Calculated properties

[RPBE-D3//r2SCAN+rVV10] SOCl2 adsorbed on OH-terminated amorphous HfO2 (6.7 OH nm⁻²), coverage 0.84 per nm², reacted: split into SO2Cl (with O from the surface, on Hf) and Cl (on Hf), 1 S-Cl bond opened (remark: not checked against measurements; one small patch, and a learned potential made the glass; other products may be lower): adsorption energy with surface reaction, referenced to the gas-phase molecule (exothermic negative) = -1.40 eV
[scalar-relativistic LDA] system of two uncharged Fe atoms in free space, lowest-energy state found, zero impact parameter, as a function of c.m. collision energy (remark: not checked against measurements): r_min(E = 1 eV) = 1.406 Å, r_min(E = 3 eV) = 1.349 Å, r_min(E = 10 eV) = 1.229 Å, r_min(E = 30 eV) = 1.085 Å, r_min(E = 100 eV) = 0.891 Å, r_min(E = 300 eV) = 0.699 Å